Computed values

| Crystal | Symmetry | Case | Theory | Remark | Result |
|---|---|---|---|---|---|
| monoclinic Mg₂CdZnS₄ | Pm | - | MACE-MPA-0 (machine-learned potential) | - | shear modulus (Hill average) 20.01 GPa; Young's modulus (Hill average) 53.71 GPa; highest zone-centre vibration of the computed cell 328.7 cm⁻¹; Poisson's ratio (Hill average) 0.342; longitudinal speed of sound in a polycrystal 5.116 km/s; transverse speed of sound in a polycrystal 2.509 km/s |
| tetragonal hafnium oxide (HfO₂) | P4₂/nmc | (100) facet, 3.6 Å film | optB88-vdW | - | ionization energy 6.65 eV |
| hexagonal LaCu₂ | P6/mmm | (112̄0) facet, 10.7 Å film | PBE | doubtful: it includes the strain energy of another functional's geometry | surface energy 1.13 J/m2 |
| Ga2Al3P2As3 | Imm2 | (100) surface, 6.0 Å film | PBEsol | - | ionization energy 5.27 eV |
| cubic Pt₃Hg | Pm3̄m | - | optB88-vdW | - | density of states within about 0.2 eV of the Fermi level 1.006 states/eV per atom; mean Fermi velocity 3.827 10⁵ m/s |
| Mo2N | R-3m | (11-20) surface, 5.8 Å film | PBE | - | surface energy 2.56 J/m2 |
| CuAg4Al | Pm | - | EAM (force field) | - | shear modulus (Hill average) 36.39 GPa; Young's modulus (Hill average) 98.37 GPa; highest zone-centre vibration of the computed cell 260.8 cm⁻¹; energy of mixing from Cu5Al and Ag5Al in the P2/m structure 17.19 meV/atom |
| tungsten ditelluride (WTe₂) | - | tungsten-site molybdenum (MoW) in a sheet, 1 in 12 | HSE06 | - | electron affinity 3.34 eV |
| rhombohedral Ti₂Pt₂GeSi | R3m | (112̄0) facet, 8.3 Å film | PBEsol | - | electron affinity 4.19 eV |
| hexagonal nickel selenide | P6₃/mmc | (101̄0) facet, 6.3 Å film | PW91 | - | work function 4.98 eV |
| tetragonal CuAuSn | I4/mmm | (001) facet, 12.8 Å film | PBE | doubtful | density of states within about 0.2 eV of the Fermi level 0.399 states/eV per atom |
| hexagonal zirconium nitride (ZrN) | P6₃/mmc | (101̄0) facet, 11.0 Å film | PBEsol | - | mean distance to the nearest neighbour 2.241 Å; distance between the film's outermost nuclei 9.479 Å; shortest distance between two atoms 2.170 Å |